compound	symmetry	theory	result
Hg<sub>3</sub>CdCl<sub>8</sub>	R-3m, rhombohedral	r2SCAN+rVV10	shortest Cd–Cl distance 2.64 Å; shortest Hg–Cl distance 2.68 Å
Mg<sub>5</sub>Pt<sub>4</sub>In	P4/mmm, tetragonal	r²SCAN	N(E<sub>F</sub>) including spin-orbit coupling 0.22 per eV per atom
La2Te	I4/mmm	r2SCAN+rVV10	number of electrons in occupied 5d states per La atom 2.4; normalized first moment of the occupied La 5d projected density of states about E<sub>F</sub> -1.68 eV; number of electrons in occupied 4f states per La atom 0.1; normalized first moment of the occupied La 4f projected density of states about E<sub>F</sub> -1.44 eV; number of electrons in occupied 5s states per Te atom 1.5; normalized first moment of the occupied Te 5s projected density of states about E<sub>F</sub> -12.21 eV
Hf4Fe3Ru	P4/mmm	r²SCAN	elastic tensor component C<sub>11</sub> 335 GPa; elastic tensor component C<sub>12</sub> 88.4 GPa; elastic tensor component C<sub>13</sub> 84.1 GPa; elastic tensor component C<sub>33</sub> 346 GPa; elastic tensor component C<sub>44</sub> 69.0 GPa; elastic tensor component C<sub>66</sub> 77.7 GPa
Cs<sub>2</sub>NaAg<sub>3</sub>F<sub>12</sub>	R-3, rhombohedral	r²SCAN	Na NQCC (absolute value) 1.35 MHz; highest ν<sub>NQR</sub>(Na) 0.674 MHz; V<sub>zz</sub>(Ag) -20.0 ×10²¹ V/m²; asymmetry parameter η of the Ag EFG tensor 0.07
MnNi<sub>14</sub>Zn	Amm2, orthorhombic	r²SCAN	V<sub>zz</sub>(Mn) 1.96 ×10²¹ V/m²; asymmetry parameter η of the Mn EFG tensor 0.24; Mn NQCC (absolute value) 15.6 MHz; highest ν<sub>NQR</sub>(Mn) 4.64 MHz; V<sub>zz</sub>(Zn) 0.47 ×10²¹ V/m²; asymmetry parameter η of the Zn EFG tensor 0.79
Ga<sub>6</sub>Al	P4/mmm, tetragonal	r²SCAN	cell volume per atom 18.1 Å3/atom
CuMg<sub>2</sub>V<sub>2</sub>O<sub>8</sub>	P2<sub>1</sub>/c, monoclinic	r2SCAN shifted to the HSE06 gap	optical absorption edge at 1 μm⁻¹ (direct transitions only) 3.74 eV; calculated absorption onset energy minus bandgap 0.37 eV; optical absorption edge at 10 μm⁻¹ (direct transitions only) 5.01 eV; α<sub>direct</sub> at λ = 589 nm 0.00 per μm; theoretical maximum power conversion efficiency of a 0.5 μm thick solar cell from direct absorption 0.4 %